Calculated properties

1. 4H-silicon carbide (P63mc), (O_C + P_Si) complex, 4H structure, charge state +1, at the silicon site coordinated by 4 C at 1.88 to 1.89 Å and the carbon site coordinated by 4 Si at 1.88 to 1.90 Å: r2SCAN (remark: such values missed their lab check) initial-state Si 2p BE shift vs. the perfect crystal (avg. of 2 atoms, 3.3 Å from defect center) 0.43 eV, initial-state C 1s BE shift vs. the perfect crystal (avg. of 2 atoms, 3.5 Å from defect center) 0.40 eV, initial-state C 1s BE shift vs. the perfect crystal (avg. of 2 atoms, 3.7 Å from defect center) 0.29 eV, initial-state Si 2p BE shift vs. the perfect crystal (avg. of 2 atoms, 4.2 Å from defect center) 0.15 eV
2. diamond cubic silicon, (Sb_Si + Cl_i) complex, defect charge of 0: r2SCAN (remark: such values missed their lab check; one k-point can split like atoms by about 0.3 eV; the frozen core may make Si's shifts 10 to 20% too large) initial-state Si 2p core-level shift (CLS, binding-energy scale) from pristine bulk for one atom in the shell 4.6 Å from the defect center, higher in value of the shell's 2 site classes 0.13 eV, ΔE_B(Si 2p) w.r.t. perfect bulk (initial-state approx., 1 atom, 5.9 Å from defect center) -0.19 eV, ΔE_B(Si 2p) w.r.t. perfect bulk (initial-state approx., 1 atom, 6.0 Å from defect center) -0.21 eV, ΔE_B(Si 2p) w.r.t. perfect bulk (initial-state approx., 1 atom, 6.1 Å from defect center) -0.22 eV, ΔE_B(Si 2p) w.r.t. perfect bulk (initial-state approx., 1 atom, 6.2 Å from defect center) -0.15 eV
3. alpha-quartz silica, Sn_Si defect, defect charge of 0: r2SCAN (remark: such values missed their lab check; the frozen core may make Si's shifts 10 to 20% too large) initial-state Si 2p BE shift vs. the perfect crystal (avg. of 4 atoms, 3.2 Å from defect center) -0.15 eV
4. zinc-blende SiGe (F-43m), B_Ge defect, ordered alloy, charge state -1: r2SCAN (remark: such values missed their lab check; one k-point can split like atoms by about 0.3 eV; the frozen core may make Si's shifts 10 to 20% too large) initial-state Si 2p BE shift vs. the perfect crystal (avg. of 4 atoms, 2.1 Å from defect center) -0.29 eV, initial-state Si 2p BE shift vs. the perfect crystal (avg. of 4 atoms, 4.6 Å from defect center) -0.28 eV
5. beta-silicon nitride, As_Si defect, defect charge of -3: r2SCAN (remark: such values missed their lab check; the frozen core may make Si's shifts 10 to 20% too large) ΔE_B(Si 2p) w.r.t. perfect bulk (initial-state approx., 1 atom, 2.6 Å from defect center) -1.83 eV, initial-state Si 2p BE shift vs. the perfect crystal (avg. of 2 atoms, 2.8 Å from defect center) -1.49 eV, ΔE_B(Si 2p) w.r.t. perfect bulk (initial-state approx., 1 atom, 2.9 Å from defect center) -1.68 eV, ΔE_B(Si 2p) w.r.t. perfect bulk (initial-state approx., 1 atom, 3.0 Å from defect center) -2.20 eV, ΔE_B(Si 2p) w.r.t. perfect bulk (initial-state approx., 1 atom, 3.2 Å from defect center) -2.23 eV, ΔE_B(Si 2p) w.r.t. perfect bulk (initial-state approx., 1 atom, 3.7 Å from defect center) -2.27 eV
6. Si2N2O (Cmc21), Al on Si's site next to a vacancy of O, charge -1: r2SCAN (remark: such values missed their lab check; the frozen core may make Si's shifts 10 to 20% too large) ΔE_B(Si 2p) w.r.t. perfect bulk (initial-state approx., 1 atom, 2.0 Å from defect center) -1.16 eV, ΔE_B(Si 2p) w.r.t. perfect bulk (initial-state approx., 1 atom, 3.1 Å from defect center) -0.89 eV, initial-state ΔE_B(Si 2p), defective minus perfect crystal, for a single atom 3.3 Å from the defect centre (lower signed value of 2 site types there) -0.91 eV, initial-state Si 2p core-level shift (CLS, binding-energy scale) from pristine bulk for one atom in the shell 3.3 Å from the defect center, higher in value of the shell's 2 site classes -0.83 eV, ΔE_B(Si 2p) w.r.t. perfect bulk (initial-state approx., 1 atom, 3.4 Å from defect center) -0.83 eV, ΔE_B(Si 2p) w.r.t. perfect bulk (initial-state approx., 1 atom, 3.5 Å from defect center) -0.83 eV
7. hafnon (hafnium silicate), Sb_Hf defect, defect charge of +1: r2SCAN (remark: such values missed their lab check; the frozen core may make Si's shifts 10 to 20% too large) initial-state Si 2p BE shift vs. the perfect crystal (avg. of 2 atoms, 3.0 Å from defect center) 0.48 eV, initial-state Si 2p BE shift vs. the perfect crystal (avg. of 4 atoms, 3.6 Å from defect center) 0.52 eV